tetragonal Sr<sub>2</sub>MgIrO<sub>6</sub> (No. 87)
functional: a test of r²SCAN's magnetic order (no splitting calculated)
mean AM spin splitting at the HSE06 level: 0.000 eV

LiInSe2 (Pna21)
functional: r²SCAN+rVV10
crystal density: 4.48 g/cc
energy above the lowest-energy combination of other phases: -54 meV atom⁻¹
cohesive energy: 3.44 eV per atom
experiment: density 4.47 g/cm³ (orthorhombic)

La2NbReN6 (R3)
functional: r²SCAN+rVV10
crystal density: 8.17 g/cc
cohesive energy: 6.43 eV per atom

La2I2Br (C2/m)
functional: r²SCAN+D4
crystal density: 5.29 g/cc
energy above the lowest-energy combination of other phases: 59 meV atom⁻¹

cubic Nb<sub>6</sub>SbTe (No. 200)
functional: DFT (r2SCAN)
crystal density: 9.14 g/cc
energy above the lowest-energy combination of other phases: 1 meV atom⁻¹
cohesive energy: 5.74 eV per atom
D(E<sub>F</sub>): 0.41 per eV per atom

rhombohedral NiCrF<sub>6</sub> (No. 148)
functional: DFT (PBE)
volume: 12.2 Å³/atom

trigonal Ba<sub>2</sub>I<sub>2</sub>O<sub>3</sub> (No. 164)
functional: r²SCAN+rVV10
magnetic moment per atom: 0.00 Bohr magnetons per atom

cubic strontium stannate
functional: hybrid DFT (HSE06)
E<sub>form</sub>: -2.24 eV per atom

KCaMoF5 (Pmmm)
functional: hybrid DFT (HSE06)
E<sub>form</sub>: -2.90 eV per atom

monoclinic Ni<sub>9</sub>Zn<sub>7</sub>B<sub>4</sub> (No. 6)
functional: DFT (r2SCAN)
mismatch between the occupied parts of the Ni d band and the palladium d band: 0.23 eV

monoclinic KCr<sub>2</sub>O<sub>4</sub> (No. 12)
functional: DFT (PBE)
highest magnetic moment on any atom: 1.96 μ_B
saturation magnetization: 0.00 T
absolute DOS spin polarization at E<sub>F</sub>: 0.0 %
energetic preference for ferromagnetism over the lowest-lying alternative ordering: -13 meV per magnetic atom

SrAg2Sn2 (I4/mmm)
functional: DFT (PBE)
magnetic moment per atom: 0.00 Bohr magnetons per atom

trigonal Cu<sub>2</sub>MnS<sub>2</sub> (No. 164)
functional: r²SCAN+rVV10
E<sub>form</sub>: -0.52 eV per atom

orthorhombic cesium auride (No. 63)
functional: DFT (r2SCAN)
E<sub>form</sub>: -0.37 eV per atom

tetragonal Np<sub>2</sub>Se<sub>5</sub> (No. 137)
functional: r²SCAN+rVV10
crystal density: 8.91 g/cc
energy above the lowest-energy combination of other phases: -36 meV atom⁻¹
cohesive energy: 4.76 eV per atom
D(E<sub>F</sub>): 0.68 per eV per atom

orthorhombic La<sub>2</sub>CuInS<sub>5</sub> (No. 36)
functional: DFT (PBE)
crystal density: 5.25 g/cc
energy above the lowest-energy combination of other phases: 37 meV atom⁻¹
cohesive energy: 4.70 eV per atom

YAgO2 (R-3m)
functional: G0W0 from r²SCAN
minimum direct gap from r²SCAN-based G₀W₀: 4.64 eV
E<sub>g</sub>,dir − E<sub>g</sub> (G0W0 on r2SCAN): 0.35 eV

triclinic Ba<sub>2</sub>Ni<sub>3</sub>F<sub>12</sub> (No. 2), gap: HSE06, wavelength: 589, thickness: 500
functional: r²SCAN+U with independent particles and HSE06's gap, where absorption reaches 1 per μm
remark: by direct transitions alone, 0.08 eV above the indirect gap
photon energy at α = 1 × 10⁴ cm⁻¹: 1.56 eV

Hf2Pd2AlBi (I-42d)
functional: DFT (r2SCAN)
E<sub>form</sub>: -0.63 eV per atom

tetragonal Ba<sub>2</sub>GeTe<sub>4</sub> (No. 121)
functional: r²SCAN+rVV10
crystal density: 5.32 g/cc
cohesive energy: 3.81 eV per atom

cubic perovskite rubidium tin bromide
functional: r²SCAN+rVV10
volume: 38.1 Å³/atom

Sr2CoCrO5 (Ima2)
functional: r²SCAN+U
E<sub>form</sub>: -2.44 eV per atom

Y2MgHfS6 (P21/c)
functional: DFT (r2SCAN)
volume: 21.1 Å³/atom

Zr4Ru5Rh2As6 (I-4m2)
functional: DFT (PBE)
magnetic moment per atom: 0.00 Bohr magnetons per atom